gaseous MoO(Me-amd), name: (N,N'-dimethylacetamidinato)oxomolybdenum
functional: G0W0@ωB97X-D3(BJ)//ωB97X-D3(BJ)
remark: not checked against measurements
binding energy of occupied level 25 (counted from the highest, with levels of like energy grouped): 26.3 eV
binding energy of occupied level 26 (counted from the highest, with levels of like energy grouped): 27.1 eV
binding energy of occupied level 27 (counted from the highest, with levels of like energy grouped): 29.7 eV

gaseous Ru(tBu-dad), name: (1,4-di-tert-butyl-1,4-diazabutadiene)ruthenium
functional: G0W0@ωB97X-D3(BJ)//ωB97X-D3(BJ)
remark: not checked against measurements; a ground state's spin is unsure
binding energy of occupied level 25 (counted from the highest, with levels of like energy grouped): 15.5 eV
binding energy of occupied level 26 (counted from the highest, with levels of like energy grouped): 16.4 eV
binding energy of occupied level 27 (counted from the highest, with levels of like energy grouped): 16.7 eV
binding energy of occupied level 28 (counted from the highest, with levels of like energy grouped): 18.0 eV
binding energy of occupied level 29 (counted from the highest, with levels of like energy grouped): 18.8 eV
binding energy of occupied level 30 (counted from the highest, with levels of like energy grouped): 21.3 eV

gaseous MoF5(hmds), name: (bis(trimethylsilyl)amido)pentafluoromolybdenum
functional: G0W0@ωB97X-D3(BJ)//ωB97X-D3(BJ)
remark: not checked against measurements
binding energy of occupied level 25 (counted from the highest, with levels of like energy grouped): 16.3 eV
binding energy of occupied level 26 (counted from the highest, with levels of like energy grouped): 16.9 eV
binding energy of occupied level 27 (counted from the highest, with levels of like energy grouped): 17.3 eV
binding energy of occupied level 28 (counted from the highest, with levels of like energy grouped): 17.5 eV
binding energy of occupied level 29 (counted from the highest, with levels of like energy grouped): 17.7 eV
binding energy of occupied level 30 (counted from the highest, with levels of like energy grouped): 22.5 eV